First-principles data

## trigonal Te (P3$_{1}$21), Ta$_{i}$ center
r²SCAN+rVV10 with HSE06 band edges results
remark: an unsure finite-size correction; a lower state may be missing; spin-orbit coupling matters here, and is left out; less sure for a partly filled d or f shell; a charge may not be stable; this method missed its lab check
acceptor ionization energy (0/-): 0.51 eV
acceptor level (0/-) below E$_{c}$: 0.11 eV

## V_Se–V_Se (adjacent, same plane) in free-standing 1T-PtSe$_{2}$ monolayer
rev-vdW-DF2 results
remark: such values missed their lab check
donor level (+/0) above E$_{v}$: 0.12 eV
donor ionization energy (+/0): 1.19 eV
ε(+1/0) − E$_{vac}$: -5.75 eV
acceptor ionization energy (0/-): 1.34 eV
acceptor level (0/-) below E$_{c}$: -0.04 eV
ε(0/-1) − E$_{vac}$: -4.52 eV

## ZnO, O$_{i}$ center, ground-state configuration in each charge state
HSE06 results
remark: not checked against measurements
donor level (+/0) above E$_{v}$: 0.68 eV
d(E$_{T}$ − E$_{V}$)/dp, +1/0 level: -21 meV/GPa
pressure derivative of the (+1/0) level depth below the conduction-band minimum: 37 meV/GPa

## cubic Dy$_{2}$O$_{3}$, Cl$_{i}$ center
DD-RSH-CAM results
remark: a lower state may be missing; the guest may have taken a host atom's site; the host's gap may be too wide; this method missed its lab check; 4f levels left out
donor level (+/0) above E$_{v}$: 2.18 eV
donor ionization energy (+/0): 4.56 eV
acceptor ionization energy (0/-): 2.68 eV
acceptor level (0/-) below E$_{c}$: 4.06 eV

## extra In atom in amorphous sp²-bonded BN, averaged over the lowest-energy site in each cell
PBEsol on r²SCAN geometries results
remark: not checked against measurements; the glass is a bond-switching model; charge or spin leaves the guest in some cells; inside a band
double donor level (2+/+) above E$_{v}$: -0.73 eV

## N on O's site in amorphous In-Ga-Zn oxide (In:Ga:Zn = 2:3:1), at an O site originally bonded to Ga at 1.86 Å, Zn at 2.05 Å, In at 2.10 Å, In at 2.30 Å
HSE06 results
remark: a learned potential made the glass; not checked against measurements, and a related check on crystals missed; one site in one model
transition level (+/-) above E$_{v}$: 1.73 eV

## alpha-Si$_{3}$N$_{4}$ (P31c), Br$_{N}$ center, 6c Wyckoff site, 3 Si neighbors, mean distance 1.73 Å
r²SCAN with HSE06 band edges results
remark: a charge may not be stable; an unsure finite-size correction; the carriers may be the host's own; the host's gap may be too narrow
triple acceptor level (2-/3-) above E$_{v}$: 5.86 eV
triple acceptor level (2-/3-) below E$_{c}$: 0.28 eV

## zincblende SiC, Zn$_{Si}$ center, ground-state configuration in each charge state
HSE06 results
remark: not checked against measurements
acceptor ionization energy (0/-): 0.81 eV
d(E$_{T}$ − E$_{V}$)/dp, 0/-1 level: 3 meV/GPa
pressure derivative of the (0/-1) level depth below the conduction-band minimum: -5 meV/GPa

## monoclinic HfZrO$_{4}$ (P2$_{1}$), C$_{Hf}$ center, ordered alloy
G0W0 from r²SCAN + r²SCAN relaxation energies results
remark: the carriers may be the host's own; a charge may not be stable; the host's gap may be too narrow; the carriers probably lie mostly on the host's atoms; not converged with the cell's size; not checked against measurements
transition level (4+/3+) above E$_{v}$: 0.70 eV

## GaN, V$_{Ga}$–B$_{Ga}$, net magnetization 2 μB (q = -1), 1 μB (q = -2)
HISS results
remark: this method missed its lab check
double acceptor level (-/2-) above E$_{v}$: 2.28 eV
double acceptor level (-/2-) below E$_{c}$: 1.78 eV

## o-HfO$_{2}$ (Pca2$_{1}$), Na$_{Hf}$ center
HSE06 results
remark: the host's gap may be too narrow
transition level (-/3-) above E$_{v}$: 1.52 eV
transition level (-/3-) below E$_{c}$: 4.56 eV

## intralayer Se interstitial in free-standing monolayer Janus 2H-MoSSe
r²SCAN+rVV10 results
remark: the same atoms are lower as another defect; such values missed their lab check
acceptor ionization energy (0/-): 1.92 eV
acceptor level (0/-) below E$_{c}$: -0.25 eV
ε(0/-1) − E$_{vac}$: -3.96 eV

## an adatom of H on free-standing monolayer MoS2 (2H) under 2% biaxial compression
dielectric-dependent range-separated hybrid r²SCAN results
remark: such values missed their lab check
donor level (+/0) above E$_{v}$: 1.47 eV
donor ionization energy (+/0): 1.54 eV
ε(+1/0) − E$_{vac}$: -5.10 eV
acceptor ionization energy (0/-): 2.34 eV
acceptor level (0/-) below E$_{c}$: 0.67 eV
ε(0/-1) − E$_{vac}$: -4.23 eV

## interstitial In in a bond-switching model of normal-density amorphous SiO$_{2}$, averaged over the lowest-energy site in each cell
r2SCAN results
remark: not checked against measurements; the glass is a bond-switching model
donor level (+/0) above E$_{v}$: 4.94 eV

## Si, H$_{i}$–Au$_{Si}$, net magnetization 1 μB (q = -1), 0 μB (q = -2)
r2SCAN results
remark: one charge would lose its carrier to a band; this method missed its lab check
double acceptor level (-/2-) above E$_{v}$: 0.82 eV
double acceptor level (-/2-) below E$_{c}$: -0.05 eV

## C (Fd-3m), B on C's site next to interstitial H, in its lowest form at each charge
HSE06 results
remark: the pair may not be bound
double acceptor level (-/2-) above E$_{v}$: 5.07 eV
d(E$_{T}$ − E$_{V}$)/dp, -1/-2 level: 4 meV/GPa
pressure derivative of the (-1/-2) level depth below the conduction-band minimum: 1 meV/GPa

## an adatom of Bi on free-standing monolayer PdSe2 (pentagonal)
r²SCAN+rVV10 + SOC results
remark: such values missed their lab check
donor level (+/0) above E$_{v}$: 0.18 eV
donor ionization energy (+/0): 1.42 eV
ε(+1/0) − E$_{vac}$: -5.42 eV
acceptor ionization energy (0/-): 1.41 eV
acceptor level (0/-) below E$_{c}$: 0.19 eV
ε(0/-1) − E$_{vac}$: -4.20 eV

## corundum (Al$_{2}$O$_{3}$), V$_{Al}$–Si$_{Al}$, ground-state configuration in each charge state
DD-r²SCAN results
remark: not checked against measurements
acceptor ionization energy (0/-): 2.41 eV
d(E$_{T}$ − E$_{V}$)/dp, 0/-1 level: 0 meV/GPa
pressure derivative of the (0/-1) level depth below the conduction-band minimum: 50 meV/GPa

## beta-Ga$_{2}$O$_{3}$ (C2/m), Pd$_{Ga}$ center, ground-state configuration in each charge state
r2SCAN results
remark: not checked against measurements
acceptor ionization energy (0/-): 2.44 eV
d(E$_{T}$ − E$_{V}$)/dp, 0/-1 level: 28 meV/GPa
pressure derivative of the (0/-1) level depth below the conduction-band minimum: 17 meV/GPa

## MgO, Gd$_{Mg}$ center
DD-RSH-CAM results
remark: the host's gap may be too wide; this method missed its lab check; 4f levels left out
donor level (+/0) above E$_{v}$: 8.30 eV
donor ionization energy (+/0): 0.22 eV

## 2H-WS2 (P63/mmc), interstitial P
r²SCAN+rVV10 with HSE06 band edges + a hydrogenic model with r²SCAN's band mass results
remark: a lower state may be missing
acceptor ionization energy (0/-): 0.09 eV
acceptor level (0/-) below E$_{c}$: 1.49 eV

## GaP, Ru$_{Ga}$ center, net magnetization 2 μB (q = -1), 3 μB (q = -2)
DD-r²SCAN results
remark: the spin is unsure
double acceptor level (-/2-) above E$_{v}$: 1.86 eV
double acceptor level (-/2-) below E$_{c}$: 0.50 eV

## AlN, V$_{Al}$–Hf$_{Al}$, ground-state configuration in each charge state
HSE06 results
remark: not checked against measurements
acceptor ionization energy (0/-): 1.99 eV
d(E$_{T}$ − E$_{V}$)/dp, 0/-1 level: -1 meV/GPa
pressure derivative of the (0/-1) level depth below the conduction-band minimum: 44 meV/GPa

## an adatom of W on the S face on free-standing monolayer WSSe (Janus 2H)
rev-vdW-DF2 results
remark: the same atoms are lower as another defect; such values missed their lab check
double acceptor level (-/2-) above E$_{v}$: 2.25 eV
double acceptor level (-/2-) below E$_{c}$: -0.50 eV
ε(-1/-2) − E$_{vac}$: -3.39 eV

## rhombohedral YOF, N$_{i}$ center
HSE06 results
remark: a lower state may be missing; the guest may have taken a host atom's site; the host's gap may be too narrow; this method missed its lab check
transition level (-/3-) above E$_{v}$: 4.11 eV
transition level (-/3-) below E$_{c}$: 2.52 eV

## InGaZnO4 (P2/m), Au on Ga's site, with its cations ordered, net spin 1 μB at charge +1 and 0 μB at charge 0
HSE06 results
donor level (+/0) above E$_{v}$: 0.69 eV
donor ionization energy (+/0): 2.33 eV

## monoclinic ScAl$_{7}$N$_{8}$ (Cm), Ru$_{i}$ center, ordered alloy
r²SCAN with HSE06 band edges results
remark: a lower state may be missing; less sure for a partly filled d or f shell; a charge may not be stable; the host's gap may be too narrow
donor level (+/0) above E$_{v}$: 3.57 eV
donor ionization energy (+/0): 1.77 eV

## cubic CaF$_{2}$ (Fm$\bar{3}$m), V$_{F}$ center, ground-state configuration in each charge state
DD-r²SCAN results
remark: not checked against measurements
donor level (+/0) above E$_{v}$: 9.92 eV
d(E$_{T}$ − E$_{V}$)/dp, +1/0 level: 3 meV/GPa
pressure derivative of the (+1/0) level depth below the conduction-band minimum: 67 meV/GPa

## trigonal LiNbO$_{3}$, As$_{Li}$ center
r²SCAN with HSE06 band edges results
remark: the host's gap is unsure
transition level (4+/2+) above E$_{v}$: 3.15 eV
transition level (4+/2+) below E$_{c}$: 1.88 eV

## copper interstitial in amorphous SiO$_{2}$, averaged over the lowest-energy site in each cell
r2SCAN results
remark: not checked against measurements; a learned potential made the glass
double donor level (2+/+) above E$_{v}$: 0.27 eV
transition level (+/-) above E$_{v}$: 4.30 eV

## monoclinic GaAl$_{7}$N$_{8}$ (Cm), Ta$_{Al}$ center, ordered alloy, Wyckoff position 4b, coordinated by 4 N at an average distance of 1.89 Å
r²SCAN with HSE06 band edges results
remark: spin-orbit coupling matters here, and is left out; less sure for a partly filled d or f shell; the host's gap may be too narrow
double donor level (2+/+) above E$_{v}$: 3.39 eV
double donor level (2+/+) below E$_{c}$: 1.84 eV
donor level (+/0) above E$_{v}$: 4.08 eV
donor ionization energy (+/0): 1.14 eV

## polar orthorhombic ZrO$_{2}$, Ag$_{Zr}$ center
DD-RSH-CAM results
remark: less sure for a partly filled d or f shell; a charge may not be stable
acceptor ionization energy (0/-): 1.77 eV
acceptor level (0/-) below E$_{c}$: 4.70 eV
double acceptor level (-/2-) above E$_{v}$: 2.01 eV
double acceptor level (-/2-) below E$_{c}$: 4.46 eV